InGaZnO4 (amorphous, quench rate = 270 K/ps), O atom (bonded to 1 In, 1 Ga and 2 Zn; 2.79 Å from the defect) at interstitial H (charge +1; as a hydroxyl; nearest metals Zn at 2.3 Å, In at 2.5 Å, Zn at 2.8 Å, In at 2.9 Å and Zn at 3.1 Å) by DFT-r2SCAN (remark: not checked against measurements; a learned potential made the glass; without the cell's charged background, about 0.2 eV higher per unit of positive charge; with the core hole its sign may differ) -> initial-state O 1s binding energy relative to the average for oxygen in the defect-free film 0.26 eV, O 1s BE shift (initial state only, same atom, defective minus pristine) 0.10 eV